{"formula": "Mg1 Ti2 Zr3", "sg": "P4/mmm", "case": "neutral point defect V_{Ti}, supercell of 24 atoms", "xc": "PBEsol", "density of states within about 0.4 eV of the Fermi level [states/eV per atom]": 1.113}
{"formula": "Ba3FeSb2O6", "sg": "P-3m1", "case": "(10-10) surface, 5.0 Å film", "xc": "HSE06", "remark": "not the ground state", "net magnetic moment [μB per atom]": 0.5}
{"formula": "Mg2CdHgSe4", "sg": "P1", "xc": "r2SCAN", "lattice constant a [Å]": 4.293, "lattice constant b [Å]": 7.380, "lattice constant c [Å]": 7.416}
{"formula": "Ge1 Hf2 Sb1", "sg": "R3m", "xc": "r2SCAN", "density of states within about 0.4 eV of the Fermi level [states/eV per atom]": 0.470}
{"formula": "Ba3Zn4Si4", "sg": "Immm", "case": "neutral Zn vacancy (3-fold site), 33-atom cell, from the pure elements", "xc": "PBEsol", "formation energy [eV]": 1.3}
{"formula": "Se2 Sn1 Ta1 (112̄0)", "sg": "P6̄m2", "case": "10.2 Å slab", "xc": "r2SCAN", "work function [eV]": 4.2}
{"formula": "Cu1 Mn1 Sr1 Te3", "sg": "P2₁/m", "xc": "PBEsol", "lowest optical phonon at the zone centre (negative if imaginary) [cm⁻¹]": 26.74}
{"formula": "ordered In₂S₁.₅Se₁.₅ (100)", "sg": "C2", "case": "19.6 Å slab", "xc": "PET-MAD-S 1.6 (machine-learned potential)", "surface energy [J/m²]": 0.4}
{"formula": "As2 Ir1 La1 (112̄0)", "sg": "R3̄m", "case": "10.2 Å slab", "xc": "optB88-vdW", "remark": "doubtful: it includes the strain energy of another functional's geometry", "surface energy [J/m²]": 1.3}
{"formula": "Bi3 S3 Sb1 Te3", "sg": "Cm", "case": "point defect P_{S} (next to 3 Bi), 1 out of 9", "xc": "PET-OMat-S (machine-learned potential)", "remark": "doubtful: it includes the strain energy of another functional's geometry", "substitution energy [eV]": 1.3}
{"formula": "Co1 Ga4 Ir1 Sc2 (010)", "sg": "Amm2", "case": "8.1 Å slab", "xc": "HSE06", "work function [eV]": 4.4}
{"formula": "ordered GaP₀.₆₂₅As₀.₃₇₅", "sg": "P1", "case": "point defect Ge_{As} (site 3 of 3), 1 out of 6", "xc": "HSE06", "remark": "doubtful: it includes the strain energy of another functional's geometry", "substitution energy [eV]": 1.8}